Q: What does G₀W₀@HSE06 with spin-orbit coupling give for Sb<sub>2</sub>Po<sub>2</sub>S (space group No. 166) (start: HSE06)?
A: The G0W0 class margin is 0.57 eV and the signed inversion gap at the G0W0 level (negative when bands are inverted) is -0.78 eV.

Task: estimate the G₀W₀@HSE06 with spin-orbit coupling result for Bi<sub>2</sub>As<sub>2</sub>Se<sub>3</sub> (space group No. 166) (start: HSE06).
Answer: G0W0 class margin 1.08 eV, signed inversion gap at the G0W0 level (negative when bands are inverted) -1.19 eV and persistent inversion energy in the single-shot GW approximation -1.08 eV

Task: estimate the G₀W₀@HSE06 with spin-orbit coupling result for NaCdBi (space group Pnma) (start: HSE06).
Answer: G0W0 class margin 1.02 eV, signed inversion gap at the G0W0 level (negative when bands are inverted) -1.02 eV and persistent inversion energy in the single-shot GW approximation -1.02 eV

Q: What does G₀W₀@HSE06 with spin-orbit coupling give for LiBi<sub>2</sub> (space group No. 12) (start: HSE06)?
A: The G0W0 class margin is 0.05 eV, the signed inversion gap at the G0W0 level (negative when bands are inverted) is -1.09 eV and the persistent inversion energy in the single-shot GW approximation is -0.05 eV.

Task: estimate the G₀W₀@HSE06 with spin-orbit coupling result for InGeTe (space group No. 166) (start: HSE06).
Answer: G0W0 class margin 0.04 eV, signed inversion gap at the G0W0 level (negative when bands are inverted) 0.04 eV and persistent inversion energy in the single-shot GW approximation 0.04 eV

Task: estimate the G₀W₀@HSE06 with spin-orbit coupling result for SnAsTe (space group P-3m1) (start: HSE06).
Answer: G0W0 class margin 0.38 eV

Task: estimate the G₀W₀@HSE06 with spin-orbit coupling result for InSb (space group R-3m) (start: HSE06).
Answer: G0W0 class margin 0.12 eV, signed inversion gap at the G0W0 level (negative when bands are inverted) 0.12 eV and persistent inversion energy in the single-shot GW approximation 0.12 eV

Q: What does G₀W₀@HSE06 with spin-orbit coupling give for GeSb<sub>2</sub>Po<sub>2</sub>Se<sub>2</sub> (space group No. 166) (start: HSE06)?
A: The G0W0 class margin is 0.30 eV, the signed inversion gap at the G0W0 level (negative when bands are inverted) is -0.30 eV and the persistent inversion energy in the single-shot GW approximation is -0.30 eV.